Calculated properties

Crystal & Symmetry & Case & Functional & Frequency at 50% cumulative lattice thermal conductivity [cm-1] & Frequency at 90% cumulative lattice thermal conductivity [cm-1] \\
\hline
Ba3YIrO6 (barium yttrium iridium oxide) & R-3c, rhombohedral & at 600 K & r²SCAN & 61 & 159 \\
Li3BS3 & Pnma, orthorhombic & at 600 K & r²SCAN & 49 & 122 \\
AlSiS3 & P-31m & at 600 K & r2SCAN+rVV10 & 82 & 165 \\
ZrNF & P21/c, monoclinic & at 600 K & r²SCAN & 117 & 578 \\